When a dilute Ni dopant in Zr2AlC MAX phase in P6_3/mmc, hexagonal is calculated with DFT (r2SCAN), the V(cell with one Ni solute) − V(pristine cell) is -4.2 Å^3.